Simulation summary

MACE-MPA-0 (machine-learned potential) run on In1 La1 Si2 (P-3m1) finished: average volume per atom = 23.6 Å³ per atom